DFT results

formula, space group, functional, hole eff. mass (directional harmonic avg.) [m₀]
Lu2TaBiO8, "C2, No. 5", TASK, 2.057